Calculated properties

We ran PBEsol on Ag2HgSiTe4 (Pmn2_1) (remark: without LO-TO splitting) and found that its top zone-centre optical mode is 348 1/cm.
When Rb2KTlCl4 (P2/m) (on the lattice of Rb2KTlBr4) is calculated with PBEsol, the theoretical direct gap E_g,dir is 4.027 eV.
When NaAcSbH (P-6m2) is calculated with PBEsol, the bulk modulus is 51 GPa.
We ran PET-MAD-S 1.6 (machine-learned potential) on ordered CaHf0.5Zr0.5SbP (P2/m) and found that its VRH shear modulus G is 45.18 GPa, its E_VRH is 110.9 GPa, its highest Γ-point phonon frequency of the simulation cell is 266.3 1/cm, its mixing enthalpy with respect to P2/m Ca2HfZrSb4 and P2/m Ca2HfZrP4 is 101.6 meV atom⁻¹, its polycrystalline Poisson's ratio ν (Hill average) is 0.227 and its polycrystalline longitudinal sound velocity is 4.810 km/s.
We ran PBEsol on AuAlS2 (R-3m) and found that its elastic modulus C13 is 55.52 GPa, its elastic modulus C33 is 352.1 GPa, its elastic modulus C44 is 12.44 GPa and its polycrystalline Poisson's ratio ν (Hill average) is 0.342.
When Hf2V2CN2 (Imm2) is calculated with BEEF-vdW, the ΔH_f is -0.93 eV per atom.
We ran DD-r²SCANH on Al4BP5 (R3m) and found that its theoretical direct gap E_g,dir is 2.052 eV.
We ran r2SCAN on the tantalum molybdenum nitride TaMoN (P4/nmm) and found that its average DOS within approximately ±0.2 eV of the Fermi level is 0.255 states/eV per atom, its direction-averaged Drude plasma frequency is 5.530 eV, its unscreened plasma energy in the basal plane is 6.616 eV, its c-axis Drude plasma frequency is 2.053 eV, its directionally averaged resistivity–mean free path product is 13.20 10⁻¹⁶ Ω m² and its bulk resistivity × MFP, basal plane is 9.297 10⁻¹⁶ Ω m².